Within DFT (r2SCAN), RbFe2P4 [I4/mmm] is found to have a net spin moment of 0.0 μB/atom.

Within hybrid DFT (HSE06), BeP2O6 [Fdd2] is found to have a theoretical minimum direct energy gap of 7.92 eV.

Within DFT (r2SCAN), PbFeO2F [Imma] is found to have a heat of formation of -1.8 eV per atom.

Sr2CmTaO6 [R3] was studied in TASK, where its theoretical min. direct gap minus Eg (TASK mGGA) equals 0.00 eV.

Within hybrid DFT (HSE06), RbAgHgTe2 [I-4m2] is found to have a theoretical E_gap of 0.9 eV.

Heusler MgNi2In was studied in DFT-PBEsol, where its atomic volume equals 14 Å^3/atom.

Within DFT (r2SCAN), Ti2TcGa [Fm-3m] is found to have an atomic volume of 15 Å^3/atom.

brownmillerite Ca2Co2O5 [Ima2] was studied in DFT (r2SCAN), where its mass density equals 4.37 g/cm^3, its cohesive energy (E_coh) equals 5.23 eV per atom and its electronic DOS g(EF) equals 0.24 per eV per atom.

Within DFT (r2SCAN), VMnOsGe [F-43m] is found to have a net spin moment of 0.1 μB/atom.

AgNiCrF6 [F-43m] was studied in DFT-PBE, where its theoretical E_gap equals 0.9 eV.

BeNbF6 [C2/m] was studied in r2SCAN+rVV10, where its atomic volume equals 13 Å^3/atom.

Within r2SCAN+U, ZnFe2O4 [I-42d] is found to have a mass density of 4.63 g/cm^3 and a signed distance to the hull of all other phases (positive above) of 64 meV/atom. In experiments on ZnFe2O4 (spinel, Fd-3m), the density is 5.33 g/cm³ (specific gravity).